Calculated properties

We ran AM05 on Ni<sub>2</sub>Zr<sub>2</sub>Sb(101) (P4/mbm) (9.6 Å thin film) and found that its work function φ is 3.04 eV.
We ran MACE-MPA-0 (machine-learned potential) on a neutral W interstitial in WMo2VSe8 (Pmm2) (24-atom cell, from the pure elements) (remark: doubtful: it includes the strain energy of another functional's geometry) and found that its energy of formation is 4.04 eV.
When ordered CoSn<sub>0.5</sub>Ge<sub>0.5</sub>(001) (P2<sub>1</sub>/c) (5.4 Å thin film) is calculated with HSE06 hybrid DFT, the density of states within about 0.2 eV of the Fermi energy is 0.187 states/eV per atom, the spin polarisation near the Fermi level is 76.93 % and the maximum atom-resolved spin moment is 1.972 μB.
When a (010) film of W<sub>3</sub>Ta (~9 Å thick ({110} of the parent cubic lattice), outermost Ta replaced by Nb) is calculated with HSE06 hybrid DFT, the theoretical bandgap energy is 0.00 eV.
We ran TASK on InTi<sub>4</sub>C<sub>2</sub>P(11-20) (P-6m2) (7.8 Å thin film) and found that its density of states within about 0.2 eV of the Fermi energy is 0.464 states/eV per atom.
We ran GGA-PBEsol on the point defect W<sub>Mo</sub> (site 2 of 4) in Mo<sub>15</sub>Ta (Pm-3m) (1 out of 30) and found that its substitution energy E<sub>sub</sub> is -0.01 eV.
When the neutral point defect V<sub>Al</sub> in SnAlPt<sub>5</sub> (P4/mmm) (supercell size: 28 atoms) is calculated with r2SCAN meta-GGA, the density of states within about 0.4 eV of the Fermi energy is 0.640 states/eV per atom.
We ran OFR2 on YCu4P2 (P42/mnm) (remark: doubtful: it includes the strain energy of another functional's geometry) and found that its formation energy is -0.57 eV per atom.
When BiScO<sub>3</sub>(100) (Pnma) (8.8 Å thin film) is calculated with DFT-LDA, the electron affinity χ is 3.81 eV.
We ran GGA-PBEsol on a neutral As vacancy (3-fold site) in YHfCoAs2 (P63mc) (30-atom cell, from the pure elements) and found that its energy of formation is 4.68 eV.
We ran HSE06 hybrid DFT on BaLi<sub>2</sub>SiTe<sub>4</sub>(100) (I-42m) (3.7 Å thin film) and found that its average nearest-neighbor distance is 2.697 Å, its extent of the slab's atomic coordinates along the surface normal is 2.741 Å and its smallest interatomic separation is 2.538 Å.
We ran r²SCAN+SOC on the point defect Au<sub>Ag</sub> in Sn<sub>2</sub>Cu<sub>2</sub>AgNi<sub>3</sub> (P-4m2) (1 out of 4) and found that its substitution energy E<sub>sub</sub> is -0.37 eV.
We ran HSE06+D3(BJ) on the neutral point defect V<sub>Se</sub> (site 2 of 3) in Mo<sub>2</sub>WS<sub>3</sub>Se<sub>3</sub> (P3m1) (supercell size: 36 atoms) and found that its theoretical max. energy gap near E<sub>F</sub> is 0.672 eV and its theoretical gap between the highest occupied and lowest unoccupied levels is 0.672 eV.
When the neutral point defect V<sub>S</sub> (site 2 of 3) in Mn<sub>2</sub>FeS<sub>4</sub> (Cm) (28-atom supercell, elemental reference states) is calculated with GGA-PBEsol, the energy of formation is 2.70 eV.
We ran PET-MAD-S 1.6 (machine-learned potential) on ordered Sr<sub>0.5</sub>Ca<sub>1.5</sub>Zn (P4mm) and found that its arithmetic mean of the Voigt and Reuss shear moduli is 17.05 GPa, its E<sub>Hill</sub> is 41.14 GPa, its elastic tensor component C<sub>11</sub> is 47.95 GPa, its elastic tensor component C<sub>12</sub> is 8.90 GPa, its elastic tensor component C<sub>13</sub> is 14.07 GPa and its elastic tensor component C<sub>33</sub> is 40.12 GPa.
We ran HSEsol on CaSr<sub>6</sub>Ba<sub>2</sub>(100) (C2/m) (12.6 Å thin film) (remark: doubtful: it includes the strain energy of another functional's geometry) and found that its γ<sub>surf</sub> is 0.43 J/m^2.
When Ag substituting for Cd (site 3 of 8) in Cd4SSe3 (P3m1) (1 in 24) is calculated with r2SCAN meta-GGA (remark: doubtful: the moment doesn't fit the electron count, so bands are partly filled on this k-mesh), the M<sub>tot</sub> per cell is 0.555 μB and the maximum atom-resolved spin moment is 0.089 μB.
When Cu<sub>4</sub>Ni<sub>4</sub>Pt(100) (I4/mmm) (3.8 Å thin film) is calculated with PBEsol+DMFT, the theoretical bandgap energy is 0.00 eV.
When the point defect Lu<sub>La</sub> (site 2 of 2) in Pt<sub>2</sub>La<sub>3</sub>Ge<sub>4</sub> (C2/m) (dopant: Lu, 11.1%) is calculated with MVS, the density of states within about 0.4 eV of the Fermi energy is 0.445 states/eV per atom.
We ran MACE-MPA-0 (machine-learned potential) on Cu<sub>4</sub>YLaO<sub>8</sub> (I-4) and found that its formation energy is -1.81 eV per atom.
We ran r²SCANh on the neutral point defect O<sub>i</sub> in Cd<sub>4</sub>Mg<sub>2</sub>S<sub>3</sub>Se<sub>3</sub> (P3m1) (supercell size: 36 atoms) and found that its theoretical max. energy gap near E<sub>F</sub> is 2.068 eV and its theoretical gap between the highest occupied and lowest unoccupied levels is 2.068 eV.
We ran r2SCAN meta-GGA on rock-salt NaCl(001) (5.6 Å thin film) and found that its γ<sub>surf</sub> is 0.20 J/m^2. As measured, the (001) surface of NaCl (Fm-3m) has a surface energy of 0.3 J/m² ((001) face, extrapolated to 0 K, cleavage or contact angle).
We ran GGA-PBEsol on the (11-20) surface of Co4PdNi (P3m1) (5.1 Å film) and found that its magnetic moment per atom is 1.35 μB/atom.
When CdNa<sub>2</sub>SiSe<sub>2</sub>S<sub>2</sub> (C2) is calculated with DFT-LDA, the V/N is 20.8 Å3/atom.